Calculated properties

According to r2SCAN+rVV10, La5AgTe4 (lanthanum silver telluride) in Immm has an elastic constant C44 of 13.2 GPa, an elastic constant C55 of 55.7 GPa and an elastic constant C66 of 13.8 GPa.
According to r2SCAN+U, Cu3Mn3Te2O16 in Cm has a shortest Cu–O bond length of 1.86 Å, a shortest Mn–O bond length of 1.86 Å and a shortest Te–O bond length of 1.87 Å.
At the r2SCAN+rVV10 shifted to the HSE06 gap level, Ba4Hf3S10 in I4/mmm shows a static refractive index n(0) of 2.61, an electronic dielectric constant of 6.84, a refractive index at 589 nm of 2.96, an optical anisotropy Δn in the long-wavelength limit of 0.013, a birefringence Δn at 589 nm of 0.041 and a lowest photon energy with direct absorption coefficient α_dir ≥ 1 μm⁻¹ of 2.06 eV.
At the r2SCAN meta-GGA level, CoNi in P-6m2 (remark: metallic, and in good metals electrons carry most of the heat) shows a B/G of 2.24, a compressional wave velocity of 6.25 km s⁻¹, a speed of sound (transverse waves) of 3.31 km s⁻¹, an average sound speed v_avg of 3.70 km s⁻¹, a Debye temperature of 501 K and a minimum phonon thermal conductivity of 1.5 W/(m K).